r2SCAN predicts that Ba3Gd2IrO9 (space group P-3m1) has an EFG Vzz (Ir) of 1.52 ×10²¹ V/m² and a quadrupole asymmetry parameter for iridium of 0.00. r2SCAN predicts that La3Mg3IrPd2 (space group P-62m) has a quadrupole asymmetry parameter for lanthanum of 0.01. r2SCAN gives Ca2Pt3Ge (space group R-3m) an EFG Vzz (Pt) of -18.8 ×10²¹ V/m² and a quadrupole asymmetry parameter for platinum of 0.80. r²SCAN+rVV10 predicts that Cs2HgCl2F2 (space group I4/mmm) has an EFG Vzz (Hg) of -22.4 ×10²¹ V/m² and a quadrupole asymmetry parameter for mercury of 0.00. r²SCAN with HSE06 band edges gives a Bi interstitial in Bi2O2(SO4) (space group C2/c) a trap depth Ec − Et (+/-) of 0.97 eV. r²SCAN with HSE06 band edges predicts that O-site N in Zn4B6O13 (space group I-43m) (position 2a, x/a = 0, y/b = 0, z/c = 0) has a number of unpaired electrons in the +1 charge state of 2. r2SCAN gives SrCa3 (space group C2/m) a Sr 4d projected DOS at the Fermi level (states/eV per Sr atom) of 0.40 and a Ca 3d projected DOS at the Fermi level (states/eV per Ca atom) of 0.22. r2SCAN predicts that Sr12Au6In (space group Im-3) has an EFG Vzz (Au) of 17.9 ×10²¹ V/m², a quadrupole asymmetry parameter for gold of 0.28, an absolute value of eQV_zz/h at the gold nucleus of 237 MHz and a maximum gold nuclear quadrupole resonance (NQR) frequency of 120 MHz. r²SCAN with HSE06 band edges gives Hf-site Zr in m-HfO2 (under the most favorable growth conditions for the defect) (remark: further charges may be stable) an E_f(q = 0, EF = E_VBM) of 0.01 eV, an E_f(q = -1, EF = E_VBM) of 5.41 eV and an E_f(q = -2, EF = E_VBM) of 11.04 eV. HSE06 + spin-orbit coupling gives electrons in CaCl2-type CaBr2 (space group Pnnm) a maximum power factor per unit relaxation time (PF/τ) at 300 K of 9.4 ×10¹⁰ W/(m K² s), a maximum power factor per unit relaxation time (PF/τ) at 600 K of 31 ×10¹⁰ W/(m K² s) and a maximum power factor per unit relaxation time (PF/τ) at 900 K of 56 ×10¹⁰ W/(m K² s). r²SCAN+rVV10 gives I41/amd TiO2(112) on P-43m Cu3VS4(100) an interface separation energy of 0.40 J/m2 and a dipole potential step across the interface of -0.27 eV. r²SCAN + spin-orbit coupling predicts that electrons as charge carriers in TeSe (space group P1) (remark: The undoped crystal's own electrons and holes change the coefficient by 10 μV/K or more up to 10¹⁸ per cm³ at 600 K and up to 10¹⁹ at 900 K, and the second set's often at heavier doping and lower temperature too. Those values hang on the gap, and on giving electrons and holes the same relaxation time. r2SCAN usually makes a gap too narrow. HSE06 gives these bands a gap of 0.86 eV) has a Seebeck coefficient S at T = 900 K and doping concentration 1e+18 cm⁻³ of -16 μV K⁻¹. r²SCAN+rVV10 predicts that ordered Mg0.5Hg0.5Te (space group C2/c) has an absolute value of eQV_zz/h at the mercury nucleus of 537 MHz and a maximum mercury nuclear quadrupole resonance (NQR) frequency of 269 MHz. r²SCAN+rVV10 gives TlAuS (space group Pmma) an EFG Vzz (Au) of -52.1 ×10²¹ V/m², a quadrupole asymmetry parameter for gold of 0.05, an absolute value of eQV_zz/h at the gold nucleus of 690 MHz and a maximum gold nuclear quadrupole resonance (NQR) frequency of 345 MHz. r²SCAN with HSE06 band edges predicts that Y-site Mg in orthorhombic perovskite LaYO3 (under the most favorable growth conditions for the defect) has an E_f(q = +1, EF = E_VBM) of 1.00 eV and an E_f(q = -1, EF = E_VBM) of 2.78 eV. r2SCAN gives the 193Ir Mössbauer effect in Sr2IrPtSn4 (space group Amm2) a quadrupole splitting ΔEQ of Ir of -1.47 mm/s, an EFG Vzz (Ir) of -9.47 ×10²¹ V/m² and a quadrupole asymmetry parameter for iridium of 0.23. r2SCAN predicts that CaAu2Zn6 (space group P4/mmm) has an EFG Vzz (Au) of -17.8 ×10²¹ V/m² and a quadrupole asymmetry parameter for gold of 0.00. r2SCAN predicts that Ca3Rh2Ge3O12 (space group Ia-3d) (calculated at 600 K) has a 50% thermal conductivity accumulation frequency at 100 nm grain size of 86 cm^-1 and a 90% thermal conductivity accumulation frequency at 100 nm grain size of 205 cm^-1. r2SCAN predicts that LaAuGe2 (space group Cmcm) has an EFG Vzz (Au) of -4.13 ×10²¹ V/m² and a quadrupole asymmetry parameter for gold of 0.65. r²SCAN + spin-orbit coupling predicts that Ti3Co2In3 (space group P-62m) has a magnetocrystalline anisotropy constant of -0.42 MJ/m³ and a magnetocrystalline anisotropy energy of -0.17 meV per magnetic atom. HSE06 gives Si-site Co in amorphous silicon-nitrogen-oxygen (40 at.% Si, 40 at.% N and 20 at.% O) (site-averaged) (remark: this method missed its lab check in oxides; a learned potential made the glass; only 1 of 6 sites gave a value) an E_vert(0→+1) referenced to the valence band maximum of -0.22 eV and an EC − Et, vertical transition 0 → +1 of 4.84 eV. r²SCAN + spin-orbit coupling predicts that MnFeGa (space group I4mm) has a Mn orbital moment for magnetization along the c axis of 0.012 μB, a Fe orbital moment for magnetization along the c axis of 0.059 μB, a Ga orbital moment for magnetization along the c axis of -0.003 μB, an orbital moment per Mn atom (M ∥ a) of 0.008 μB, an orbital moment per Fe atom (M ∥ a) of 0.074 μB and an orbital moment per Ga atom (M ∥ a) of -0.002 μB. r²SCAN with HSE06 band edges gives O-site N in orthorhombic SrHfO3 (space group Pnma) (8d site (0.22, 0.54, 0.72), growth conditions most favorable to the defect) (remark: further charges may be stable) an E_f(q = +1, EF = E_VBM) of 0.40 eV and an E_f(q = 0, EF = E_VBM) of 2.04 eV. r²SCAN + spin-orbit coupling gives VMnNiPt (space group Pmmm) a Mn orbital moment for magnetization along the c axis of 0.021 μB, a Ni orbital moment for magnetization along the c axis of 0.000 μB, an orbital moment per V atom (M ∥ a) of -0.021 μB and an orbital moment per Mn atom (M ∥ a) of 0.015 μB.